Simulation summary

monoclinic Cu1 Te2 Y1 (P2/m, no. 10) was studied in r2SCAN+rVV10, where its D<sub>calc</sub> equals 6.14 g/cm³, its decomposition energy ΔE<sub>d</sub> (compound minus competing phases) equals 23 meV/atom and its cohesive energy (E<sub>coh</sub>) equals 4.41 eV/atom.
Ba3SrO4 (Pm-3m) was studied in HSE06, where its enthalpy of formation equals -2.57 eV/atom.
Within r2SCAN+rVV10, Cs2Hg2NiBr8 (C2/m) is found to have a bulk elastic modulus of 15 GPa.
trigonal ordered Mg<sub>0.2</sub>Zn<sub>0.8</sub>Te (P3m1, no. 156) was studied in r2SCAN+rVV10, where its D<sub>calc</sub> equals 5.24 g/cm³, its decomposition energy ΔE<sub>d</sub> (compound minus competing phases) equals 17 meV/atom and its cohesive energy (E<sub>coh</sub>) equals 2.70 eV/atom.
Within r2SCAN, pyrite platinum pernitride is found to have an energy separation to the next conduction band at the CBM of 0.53 eV, a smallest energy separation to the next band among states near the valence band maximum of 0.00 eV, a m<sub>h</sub>* along the lightest direction of 0.31 m₀, a largest principal effective mass of holes of 0.31 m₀, an abs(E<sub>v</sub>↑ − E<sub>v</sub>↓) of 0.00 eV and an energy separation to the next band at the valence band maximum of 0.01 eV.
ZrSi2O6 (C2/c) was studied in r2SCAN+rVV10, where its elongation of the Wulff shape equals 1.2, its flatness of the Wulff construction equals 1.044, its largest {hkl} Wulff area fraction equals 44 %, its surface energy weighted by Wulff facet area fractions equals 1.13 J/m^2, its formation energy at a particle size of 5 nm equals -3.142 eV/atom and its particle sphericity from the Wulff construction equals 0.86.
Within r2SCAN, against HSE06's band edges, a cobalt interstitial defect in tetragonal As1 B1 Si2 (I-42d, no. 122) is found to have a donor ionization energy ΔE<sub>D</sub> from the conduction band edge of 0.11 eV and a min(E<sub>T</sub> − E<sub>V</sub>, E<sub>C</sub> − E<sub>T</sub>) for the deepest defect level of 0.11 eV.
triclinic C8 Mn1 N32 Si15 (P1, no. 1) was studied in r2SCAN, where its D<sub>calc</sub> equals 2.32 g/cm³, its decomposition energy ΔE<sub>d</sub> (compound minus competing phases) equals 118 meV/atom and its cohesive energy (E<sub>coh</sub>) equals 5.84 eV/atom.
triclinic Bi14 Br16 Pd1 (P-1, no. 2) was studied in r2SCAN+rVV10, where its bulk elastic modulus equals 19 GPa.
Within r2SCAN, tetragonal Cs1 Ga1 Te2 (I-42d, no. 122) (non-spin-polarized) is found to have an enthalpy of formation of -0.85 eV/atom.
Within r2SCAN+rVV10, monoclinic Br2 Nb1 (C2/m, no. 12) is found to have a shear elastic modulus of 13 GPa and an E of 33 GPa.
Within r2SCAN, monoclinic titanium pyroarsenate (TiAs<sub>2</sub>O<sub>7</sub>) (C2/c, no. 15) is found to have a bulk elastic modulus of 92 GPa.